formula  symmetry  case  theory  remark  result  measured
Sm2CrMoO8 (samarium chromium molybdenum oxide)  I-4m2, #119  -  r2SCAN  -  density of states N(E) averaged over approximately EF ± 0.4 eV 0.639 states/eV per atom; spin polarisation in the vicinity of the Fermi level 97.03 %; max. atomic spin moment ms 5.097 Bohr magnetons  -
Sn3Nb2SSe9  P3m1  -  TM  -  density of states N(E) averaged over approximately EF ± 0.4 eV 0.293 states/eV per atom  -
rhenium ditelluride  Pa-3, #205  -  rev-vdW-DF2  -  density of states N(E) averaged over approximately EF ± 0.4 eV 1.086 states/eV per atom; energy relative to the 2H phase 35.72 meV atom⁻¹  -
Cu2CdSnSe4  Pmm2  -  r2SCAN  -  density of states N(E) averaged over approximately EF ± 0.4 eV 0.158 states/eV per atom; energy difference ΔE with respect to the I-42m ordered configuration 32.25 meV atom⁻¹  -
Hf3Co2V2Si5 (hafnium cobalt vanadium silicide)  Pmm2, #25  -  PBEsol  -  density of states N(E) averaged over approximately EF ± 0.4 eV 0.775 states/eV per atom; spin polarisation in the vicinity of the Fermi level -2.46 %; max. atomic spin moment ms 0.145 Bohr magnetons  -
NiAgB2F8  P-3m1, #164  -  r2SCAN  doubtful: the average over energy may be far from the value at the Fermi level itself, and can even change the other way  density of states N(E) averaged over approximately EF ± 0.4 eV 0.301 states/eV per atom  -
manganese distannide  I4/mcm, #140  spins parallel  AM05  -  density of states N(E) averaged over approximately EF ± 0.4 eV 0.626 states/eV per atom; spin polarisation in the vicinity of the Fermi level -26.60 %; max. atomic spin moment ms 2.126 Bohr magnetons  MnSn2 (tetragonal, I4/mcm): ordered moment = 2.33 μB (for Mn, 4.2 K)
Ti2TaMo5 intermetallic  P4/mmm, #123  -  OFR2  -  density of states N(E) averaged over approximately EF ± 0.4 eV 1.074 states/eV per atom  -
CrPd9Au2 intermetallic  I4/mmm, #139  I4/mmm order with 56% unlike pairs  PBEsol  -  density of states N(E) averaged over approximately EF ± 0.4 eV 1.256 states/eV per atom; spin polarisation in the vicinity of the Fermi level 22.45 %  -
Te3As4  R-3m, #166  +3% uniaxial strain along [0001]  BEEF-vdW  doubtful: the k-mesh, or the interpolation on it, may be too coarse  density of states N(E) averaged over approximately EF ± 0.4 eV 0.199 states/eV per atom  -
K2TaAlO6 (potassium tantalum aluminum oxide)  I4/mmm, #139  -  PBEsol+SOC  -  density of states N(E) averaged over approximately EF ± 0.4 eV 0.690 states/eV per atom  -
sigma-Ta2Al  P4_2/mnm, #136  -  PBEsol  -  density of states N(E) averaged over approximately EF ± 0.4 eV 0.628 states/eV per atom  -
TaNb2SiC4  P3m1, #156  P3m1 order with 10% unlike pairs  r2SCAN  -  density of states N(E) averaged over approximately EF ± 0.4 eV 0.399 states/eV per atom; energy measured from that of the P3m1 ordering with an unlike-pair fraction of 40% 1.721 meV atom⁻¹  -
Hf3Pt5 intermetallic  Pbam, #55  on the lattice of Hf3Rh5  r2SCAN+rVV10  doubtful: the average over energy may be far from the value at the Fermi level itself, and can even change the other way  density of states N(E) averaged over approximately EF ± 0.4 eV 0.501 states/eV per atom  -
Ta6MoW4Co  Imm2  -  r2SCAN  -  density of states N(E) averaged over approximately EF ± 0.4 eV 0.606 states/eV per atom  -
SiNi3Ge2  P3m1, #156  -  PBEsol  -  density of states N(E) averaged over approximately EF ± 0.4 eV 0.442 states/eV per atom  -
LaMn2Si2C  P4/mmm, #123  no spin  LDA (VWN)  -  density of states N(E) averaged over approximately EF ± 0.4 eV 0.730 states/eV per atom  -
Zr3Bi2Sb (zirconium bismuth antimonide)  Cmcm, #63  -  HSEsol  -  density of states N(E) averaged over approximately EF ± 0.4 eV 0.436 states/eV per atom  -
WMnFeGa intermetallic  F-43m, #216  -  r2SCAN  -  density of states N(E) averaged over approximately EF ± 0.4 eV 0.207 states/eV per atom  -
C10Br22  P-1, #2  -  rVV10  -  density of states N(E) averaged over approximately EF ± 0.4 eV 0.146 states/eV per atom  -
Ge6Si5C5  Cm, #8  at 6 GPa  WC  -  density of states N(E) averaged over approximately EF ± 0.4 eV 0.216 states/eV per atom  -
W2FePt9  P4/mmm  -  PBEsol  -  density of states N(E) averaged over approximately EF ± 0.4 eV 1.050 states/eV per atom; spin polarisation in the vicinity of the Fermi level -36.13 %; G_VRH 103.0 GPa; Young's modulus (Voigt–Reuss–Hill average) 275.7 GPa; c11 385.6 GPa; c12 232.4 GPa  -
Au6In5Bi  R32  +3% uniaxial strain along [1-100]  OFR2  -  density of states N(E) averaged over approximately EF ± 0.4 eV 0.374 states/eV per atom  -
Ir2Ga5 intermetallic  C2/c, #15  -3% uniaxial strain along [010]  HSE03  -  density of states N(E) averaged over approximately EF ± 0.4 eV 0.147 states/eV per atom; strain-induced change in total energy 9.200 meV atom⁻¹; uniaxial stress (tension positive) -6.102 GPa  -